DFT results

[DD-RSH-CAM] tetragonal H4NI, neutral hydrogen vacancy, calculated in a cell of 48 atoms: calculated energy of the lowest unoccupied state relative to the highest occupied state = 3.299 eV, total magnetization of the cell = 1 μB, maximum spin magnetic moment on a single atom = 0.441 μB
[DD-r2SCANH] CdNiC2O6 (R-3, rhombohedral), lithium substituting for nickel, 1/7 substitution (remark: doubtful: the k-mesh, or the interpolation on it, may be too coarse): calculated largest gap near E_F = 5.340 eV
[GGA-PBEsol] FeCo2F6 (iron cobalt fluoride) (P-31m, trigonal), aluminum substituting for cobalt, 1/6 substitution: a-axis length = 4.956 Å, c-axis length = 4.755 Å, average of the 6 shortest interatomic distances from the doping site = 1.830 Å, volumetric strain based on volume per atom = 1.002 %
[GGA-PBEsol] V3C2 (vanadium carbide) (R-3c, rhombohedral): enthalpy of formation = -0.57 eV per atom